Calculated properties

| Formula | Case | Method | Remark | Core-electron binding energy shift ΔCEBE of Ga 2p from the Ga mean in the defect-free film [eV] |
|---|---|---|---|---|
| amorphous Ga2O3 (a-Ga2O3) | Ga atom (neighbours O at 1.81, 1.85, 1.91 and 1.92 Å; nearest metal Ga at 2.91 Å; 3.85 Å from the defect) at an O vacancy (charge +2; the missing O was bonded to 3 Ga; nearest metals Ga at 1.9 Å, Ga at 2.4 Å, Ga at 2.7 Å, Ga at 3.0 Å and Ga at 3.2 Å) | LAK ΔSCF on r²SCAN geometries | not checked against measurements; a learned potential made the glass; without the cell's charged background, about 0.2 eV higher per unit of positive charge | 0.17 |
| amorphous Ga-Zn oxide (Ga:Zn = 2:1) | Ga atom (neighbours O at 1.85, 1.92, 1.93, 1.93 and 2.07 Å; nearest metal Ga at 2.88 Å; 2.37 Å from the defect) at interstitial H (charge +1; as a hydroxyl; nearest metals Zn at 2.4 Å, Ga at 2.4 Å, Ga at 2.5 Å, Zn at 2.6 Å and Ga at 2.7 Å) | r²SCAN ΔSCF | not checked against measurements; a learned potential made the glass; without the cell's charged background, about 0.2 eV higher per unit of positive charge | -0.03 |
| amorphous 2:3:1 indium-gallium-zinc oxide | Ga atom (neighbours O at 1.85, 1.93, 1.96, 1.98 and 2.12 Å; nearest metal Ga at 3.09 Å), defect-free, melt-quenched sample 8 | LAK ΔSCF on r²SCAN geometries | not checked against measurements; a learned potential made the glass | 0.25 |